First-principles data

* MgMnAu2(110) slab in P4/mmm, tetragonal, 9.1 Å thin film: PBEsol+DMFT maximum dynamically screened moment of a d shell in the paramagnetic state 3.860 μB, instantaneous d-shell moment (maximum over sites) 3.923 μB
* Mn4Pd5Ag in P4/mmm, tetragonal, Fe(Mn) (next to 1 Ag, 5 Mn and 8 Pd), 25% Fe doping: PBEsol+DMFT (remark: not the ground state) maximum dynamically screened moment of a d shell in the paramagnetic state 4.039 μB, instantaneous d-shell moment (maximum over sites) 4.116 μB
* MnNi5P in P4/mmm, neutral Ni-on-P antisite, 28-atom cell: PBEsol+DMFT maximum dynamically screened moment of a d shell in the paramagnetic state 3.511 μB, instantaneous d-shell moment (maximum over sites) 3.682 μB
* CoPdNi in C2/m, monoclinic: PBEsol+DMFT maximum dynamically screened moment of a d shell in the paramagnetic state 1.524 μB, instantaneous d-shell moment (maximum over sites) 1.857 μB, quasi-particle mass in units of the bare band mass 3.552
* cubic Laves phase TiCo2: PBEsol+DMFT maximum dynamically screened moment of a d shell in the paramagnetic state 0.220 μB, instantaneous d-shell moment (maximum over sites) 1.633 μB
* GdNi2 in Fd-3m, cubic, neutral V(Ni), 24-site supercell: PBEsol+DMFT maximum dynamically screened moment of a d shell in the paramagnetic state 0.056 μB, instantaneous d-shell moment (maximum over sites) 1.026 μB
* TaRhCuGa in F-43m, cubic, neutral Ga(Rh), 32-site supercell: PBEsol+DMFT maximum dynamically screened moment of a d shell in the paramagnetic state 0.066 μB, instantaneous d-shell moment (maximum over sites) 1.214 μB
* BaV2O6 (barium metavanadate) in C2/m, monoclinic, neutral Vac(O) (site 2 of 3), 27-site supercell: PBEsol+DMFT maximum dynamically screened moment of a d shell in the paramagnetic state 0.891 μB, instantaneous d-shell moment (maximum over sites) 1.635 μB
* beta-molybdenum disilicide in P6222, hexagonal: PBEsol+DMFT maximum dynamically screened moment of a d shell in the paramagnetic state 0.000 μB, instantaneous d-shell moment (maximum over sites) 1.676 μB
* LiMn3S4F2 in P-3m1: PBEsol+DMFT maximum dynamically screened moment of a d shell in the paramagnetic state 4.652 μB, instantaneous d-shell moment (maximum over sites) 4.687 μB
* Ir7Ni in Fm-3m, Mn substituting for Ir (next to 12 Ir), 1 in 28: PBEsol+DMFT maximum dynamically screened moment of a d shell in the paramagnetic state 2.239 μB, instantaneous d-shell moment (maximum over sites) 2.874 μB
* Heusler TiFe2Ga(110) slab, 6.1 Å thin film: PBEsol+DMFT maximum dynamically screened moment of a d shell in the paramagnetic state 1.133 μB, instantaneous d-shell moment (maximum over sites) 2.056 μB, quasi-particle mass in units of the bare band mass 2.207
* VGa2O4 in Imma: PBEsol+DMFT maximum dynamically screened moment of a d shell in the paramagnetic state 2.898 μB, instantaneous d-shell moment (maximum over sites) 2.983 μB
* Zr2Ni2Sb, (100) surface slab, slab thickness of about 10 Å, indexed in the ordered cell, Ni atoms nearest the surface replaced with Au: PBEsol+DMFT maximum dynamically screened moment of a d shell in the paramagnetic state 0.038 μB, instantaneous d-shell moment (maximum over sites) 1.027 μB, quasi-particle mass in units of the bare band mass 1.044
* L12 VPt3, Al(V), substituted fraction x = 1/8: PBEsol+DMFT maximum dynamically screened moment of a d shell in the paramagnetic state 1.339 μB, instantaneous d-shell moment (maximum over sites) 2.202 μB
* Ba2LaRuO6 in P-1, triclinic, Cs(Ba), substituted fraction x = 1/6: PBEsol+DMFT (remark: not the ground state) maximum dynamically screened moment of a d shell in the paramagnetic state 2.260 μB, instantaneous d-shell moment (maximum over sites) 2.612 μB